crystal & symmetry & case & theory & remark & result \\
\hline
amorphous phase of GeSe$_2$ & - & reaction Ge-Se + H2O → Ge-OH + H-Se of one molecule with one Ge-Se bond, one site chosen for a low-lying TS, d(Ge–Se) = 2.34 Å, ∠Ge–Se–Ge = 103°, 4 Se on the attacked Ge, 2 Ge on the leaving Se & PBE0-D3(BJ) on r2SCAN+rVV10 geometries & a learned potential made the glass & theoretical gap of the cell at Γ (before the molecule comes) 2.39 eV; theoretical gap of the cell at Γ (with the molecule beside it, before it reacts) 2.35 eV; theoretical gap of the cell at Γ (in the product) 2.34 eV \\
Ru(CH$_2$CHCHCH$_2$)(CO)$_3$* dissociation to Ru(CH$_2$CHCHCH)(CO)$_3$* + H* on CH$_2$CHCHCH$_2$/Ru(0001) with 1.9 CH$_2$CHCHCH$_2$ species/nm² & - & supercell area of 1.59 nm² & harmonic transition-state theory on rev-vdW-DF2 & this method missed its lab check on clean surfaces' barriers; a ligand is bound by another atom than usual; may be too fast, as any rise to the separated fragments isn't counted & log10 of the forward rate constant in s⁻¹ (200 °C) 11.2; log10 of the forward rate constant in s⁻¹ (300 °C) 11.5; log10 of the forward rate constant in s⁻¹ (400 °C) 11.8 \\
the gas-phase ligand exchange BCl2CH3 + Al(CH3)3 → BCl(CH3)2 + Al(CH3)2Cl & - & - & ωB97X-D3(BJ) & - & activation entropy at 298 K and 1 bar (from separated reactants, singlet path) -186.7 J/(mol K); zero-point contribution to the activation enthalpy (from separated reactants, singlet path) 7.4 kJ/mol \\
elementary step SiHF$_2$* + * → SiF$_2$* + H* on Mo$_5$Si$_3$(110) with Si termination & - & - & RPBE//rev-vdW-DF2 & not checked against measurements & reaction energy (each species adsorbed separately) -0.03 eV \\
Cl loss from adsorbed Al(CH$_3$)$_2$Cl to give Al(CH$_3$)$_2$* and Cl* on the Al/Rh termination of RhAl(110) after preadsorption of 7.9 CH$_3$/nm² & - & supercell area of 1.01 nm² & harmonic transition-state theory on RPBE//rev-vdW-DF2 & the saddle has no imaginary mode on a rigid slab; the layer rearranges into a higher form than its reference, and a lower one may exist; may be too fast, as any rise to the separated fragments isn't counted & log10 of the reaction probability per collision from the gas (300 °C, if the layer doesn't block it) -40.4 \\
beta-Ga$_2$O$_3$ & C2/m & substitutional vanadium on the Ga site, charge 0, spin 1, on the Ga site with 6 O at a mean 2.00 Å, about Cs symmetry & DFT-HSE06 & - & net spin on all the Ga atoms 0.03 electrons; net spin on all the O atoms 0.11 electrons; net spin on all the V atoms 1.86 electrons \\
tetragonal (P4mm) PbZr$_{0.5}$Ti$_{0.5}$O$_3$(001) sandwiched between short-circuited Ni(001) electrodes & - & 17 cation planes, PbO-terminated, ordered alloy, fcc Ni strained to the film, single domain & PBEsol on r2SCAN+rVV10 geometries & the same calculation in HSE06 missed its lab check; an interface reacted & electron barrier (interface that the polarization points away from) 1.07 eV; electron barrier (interface that the polarization points toward) 0.90 eV; hole barrier (interface that the polarization points away from) 1.32 eV; hole barrier (interface that the polarization points toward) 1.48 eV \\
Sc(N(CH$_3$)$_2$)3(g) + CH$_3$OH(g) → Sc(N(CH$_3$)$_2$)2(CH$_3$O)(g) + HN(CH$_3$)$_2$(g) & - & - & ωB97X-D3(BJ) & - & reaction entropy at 298 K and 1 bar 23.3 J/(mol K); zero-point contribution to the reaction enthalpy 3.3 kJ/mol \\
Zn$_{0.67}$Mg$_{0.33}$O (wurtzite), Al content 4.17% of cation sites, compensating cation vacancies 2.08% of cation sites & - & stress-free, one Zn$_{29}$Mg$_{16}$Al$_2$O$_{48}$ SQS, most favourable unconstrained ferroelectric reversal path identified in a cell of 48 f.u. & DFT-PBEsol & not checked against measurements & switching barrier 41.1 meV per formula unit \\
HfZrO$_4$ & Pc & substitutional Al on the Hf site neighboring substitutional Si on the Hf site, ferroelectric orthorhombic phase with alternating (001) planes of Hf and Zr, q = -1 & DFT-r2SCAN & - & Bader charge of O (one atom 0.8 Å from the defect's centre) -1.58 e; Bader charge of O (one atom 2.0 Å from the defect's centre) -1.50 e; Bader charge of O (mean over 2 atoms 2.3 Å from the defect's centre) -1.42 e; Bader charge of O (one atom 2.6 Å from the defect's centre) -1.52 e; Bader charge of O (one atom 2.8 Å from the defect's centre, the 3rd highest in value of 3 sorts there) -1.51 e; Bader charge of O (one atom 2.8 Å from the defect's centre, the 2nd highest in value of 3 sorts there) -1.39 e \\
a single Pt adatom on θ-TaN(0001), with a full layer of NH in the places of the next N & - & - & transition-state theory on r2SCAN+rVV10 & this method missed its lab check on barriers; the program warned about an electronic state; the slab's magnetism may be an artefact; an idealized termination; the prefactor is assumed, and may be tenfold off & rate per path of hopping in the easiest direction (25 °C) 6.6e+08 s⁻¹; rate per path of hopping in the easiest direction (100 °C) 5.2e+09 s⁻¹; rate per path of hopping in the easiest direction (250 °C) 5.9e+10 s⁻¹; rate per path of hopping in the easiest direction (400 °C) 2.4e+11 s⁻¹ \\
O vacancy near the interface of SiO2 on Si3N4 (model 2) & - & distance to interface 1 = 3.2 Å, in a-SiO$_2$, Si coordination number 2 & DFT-HSE06 & one site in one model & net spin moment (charge state +1) 1 μB; shortest distance across the vacancy, Si-Si (charge state +1) 3.28 Å; largest Hirshfeld spin of one atom, on Si (charge state +1) 0.42 μB \\
H adatom on Si-terminated IrSi(011) (b < a < c setting) with 5.1 OH nm⁻² preadsorbed & - & supercell area of 1.57 nm² & rev-vdW-DF2 & this method missed its lab check on clean surfaces & formation energy (against H2(g)) -0.58 eV; change in adsorption energy from the clean surface (positive if weaker) -0.22 eV \\
In-Ga-Zn oxide (amorphous, 3:1:1 metal atomic ratio) & - & In atom (bonded to 6 O; 2.68 Å from the defect) at an O vacancy holding two H (charge +2; as one H on metal and a hydroxyl; the missing O was bonded to 4 In; nearest metals In at 2.1 Å, In at 2.5 Å, In at 2.6 Å, In at 3.1 Å and In at 3.7 Å) & DFT-r2SCAN & such values missed their lab check, which had only other elements; a learned potential made the glass & quadrupole coupling C_Q of ¹¹⁵In 170 MHz; field-gradient asymmetry η 0.68 \\
H interstitial in amorphous In-Si-Zn-O (In:Si:Zn = 3:1:2) & - & S3 (145-atom structural model) & HSE06 + transition-state theory with r2SCAN prefactors & a learned potential made the glass; the activation energy is too high, to judge by measurements on In-Ga-Zn oxides & activation energy of the defect's diffusivity (charge +1, 100 to 400 °C) 1.13 eV; log10 of the diffusivity's Arrhenius prefactor in cm²/s (charge +1, 100 to 400 °C) -1.8 \\
elementary step cyclo[CH(SiCl$_3$)CHCHCHCH]* → (Cp)* + SiCl$_3$* on Si/Ti-terminated (131) C54-TiSi$_2$ in the a < b < c axis convention & - & - & optB88-vdW//rev-vdW-DF2 & not checked against measurements & reaction energy (each species adsorbed separately) -2.16 eV \\
hydroxylated monoclinic ZrO2(-111), with 4.5 bridging OH per nm² & - & C atom (in C9H17N2O3Zr; bonded to H, 2 C and Zr; one of 5 alike) of the adsorbed product of the step O-Zr(C5H5)(NMe2)2* + O3 → O-Zr(C5H5)(NMe2)(NMeCH2-OOOH)* (earlier: ZrCp(NMe2)3 binds at O-H and loses NMe2 as HNMe2), coverage 0.75 per nm² & r2SCAN ΔSCF on r2SCAN+rVV10 geometries & not checked against measurements; the product may have lower forms & core-level C 1s binding-energy shift (relative to C bonded to H, 2 C and Zr in gaseous ZrCp(NMe2)3) -0.69 eV; initial-state part of the C 1s shift (relative to C bonded to H, 2 C and Zr in gaseous ZrCp(NMe2)3) 0.20 eV; final-state (screening) part of the C 1s shift (relative to C bonded to H, 2 C and Zr in gaseous ZrCp(NMe2)3) -0.89 eV \\
low quartz (SiO$_2$) & - & substitutional Sn on the Si site neighboring a Si vacancy, spin magnetic moments of 0 and 1 μB in charge states -2 and -3, respectively & HISS & the same atoms are lower as another defect; a lower electronic state was found; it has rearranged away from the named sites; one charge is never the lowest (negative U); an unsure charge correction; from an extrapolated curve; such values missed their lab check & relaxation energy (charge -3, from the geometry of charge -2) 4.14 eV \\
amorphous In-Ga-Zn oxide (In:Ga:Zn = 3:2:1) & - & O atom (bonded to 1 In and 2 Zn; 3.22 Å from the defect) at interstitial H (charge -1; as H on metal; nearest metals Ga at 1.7 Å, Zn at 1.7 Å, Ga at 2.4 Å, In at 2.9 Å and In at 2.9 Å) & DFT-r2SCAN & not checked against measurements; a learned potential made the glass; usually not the lowest form at this charge; without the cell's charged background, about 0.2 eV higher per unit of positive charge; with the core hole its sign may differ & initial-state O 1s binding-energy shift (relative to its element's mean in the defect-free film) -0.14 eV; initial-state O 1s binding-energy shift (relative to the same atom without the defect) 0.15 eV \\
cubic Si & Fd$\bar{3}$m & niobium on the silicon site at the undissociated 60° dislocation, Burgers vector 1/2⟨110⟩, line along ⟨110⟩, glide plane (111), core structure: glide set, with a 5/7 ring and its core atoms paired along the line, one defect per 15.4 Å of line & dielectric-dependent r2SCAN hybrid on r2SCAN geometries & the same calculation in r2SCAN missed its lab check & binding energy to the dislocation (positive if they attract, Fermi level at mid-gap, charge +1 at the core and 0 in the bulk) 1.68 eV \\
w-AlN & - & substitutional Sc on the Al site neighboring interstitial N, charge 0, spin 1/2, about Cs symmetry, nucleus: Al with 5 N at 1.88 to 2.03 Å, 2.01 Å from the atom with the most spin & DD-PBE0 on HSE06 geometries & the isotropic part lacks core polarization & isotropic ²⁷Al hyperfine coupling a -42.4 MHz; axial ²⁷Al hyperfine coupling b (A∥ = a + 2b) 1.57 MHz \\
cubic IrAl & Pm$\bar{3}$m & substitutional Ti on the Ir site & DFT-r2SCAN & not checked against measurements; the ideal crystal is unstable in this method & solution energy (against bulk Ti and bulk Ir) 1.37 eV \\
one extra Y atom in amorphous SiC:H containing 42% H & - & average of the lowest-energy sites of the cells & DFT-r2SCAN & not checked against measurements; the glass is a bond-switching model; a charge between them is left out, as it didn't stay on the guest; inside a band & transition level above valence band (+3/+1) -0.27 eV \\
gas-phase reaction Hf(CH3O)(MeCp)2(CH3) + HOSiH2OSiH2OH → Hf(OSiH2OSiH2OH)(MeCp)2(CH3) + CH3OH & - & path: proton relay through the neighboring OH; second reactant: a molecular model of a pair of neighbouring silanols; surface modeled: silica & r2SCAN-D4//ωB97X-D3(BJ) & not checked against measurements; the direct proton transfer may be lower & activation enthalpy at 298 K (from separated reactants, singlet path) -13.9 kJ/mol \\